Computed values

Within PBEsol ΔSCF on r²SCAN+rVV10 geometries, a Pt atom (bonded to 5 C, and to Si of the surface) of intact adsorbed Pt(MeCp)Me3 on unpassivated silicon (100) in the p(2×2) tilted-dimer structure (coverage 0.85 per nm²) (remark: its lab check passed, but had no case like this; partly dissociated, with a bond stretched by over 18%; its calibration, in a metal, may not carry over; at best metastable, as a reacted form is lower; less sure for a transition metal in a compound) is found to have a binding energy E_b of the platinum 4f7/2 level with respect to the vacuum level of the surface without adsorbates (calibrated to one measured line) of 77.67 eV. Within r²SCAN ΔSCF on r²SCAN+rVV10 geometries, a surface Pt atom (bonded to 9 Pt, and to 2 C of the adsorbate; 0.2 Å above the adsorbate-free surface's top heavy atom) beside intact adsorbed hexafluoroacetylacetone (enol) on uncovered (111) face of platinum (coverage 0.94 per nm²) (remark: its lab check passed, but had no case like this) is found to have a binding energy of the Pt 4f7/2 photoemission line (zero at the Fermi level, calibrated using one measured line) of 71.62 eV, a platinum 4f7/2 core-electron binding energy shift (ΔCEBE) from the same level in the substrate of 0.56 eV, a Pt 4f7/2 initial-state shift vs. the substrate line of 0.23 eV and a final-state contribution to the Pt 4f7/2 core-level shift relative to the substrate peak of 0.33 eV. A Pt atom (in C8H13Pt; bonded to 3 C, and to 4 Ta of the surface) of reacted Pt(MeCp)Me3 (split into C8H13Pt (on Ta) and CH3 (on Ta)) on bare Ta(110) (coverage 0.81 per nm²) was studied in PBEsol ΔSCF on r²SCAN+rVV10 geometries (remark: its lab check passed, but had no case like this; its calibration, in a metal, may not carry over; other products may be lower; less sure for a transition metal in a compound), where its binding energy of the Pt 4f7/2 photoemission line (zero at the Fermi level, calibrated using one measured line) equals 72.23 eV.